| crystal | symmetry | case | method | remark | result |
|---|---|---|---|---|---|
| Au2N2C2SO | Pm | +2% biaxial strain in the (001) plane | HSE06+D3 | without LO-TO splitting | highest Γ-point phonon frequency 2319 1/cm |
| triclinic Rb$_{2}$InBiBr$_{4}$Cl$_{2}$ | P1, no. 1 | - | HSE06 | - | calculated band gap 2.34 eV |
| monoclinic Zr$_{2}$GeSiO$_{8}$ | C2/m, no. 12 | - | r2SCAN | - | atomic volume 10.7 Å³ per atom |
| LaGa2Al4 | Cmmm | - | PBEsol | - | lowest zone-center optical phonon frequency (negative if imaginary) 94.55 1/cm |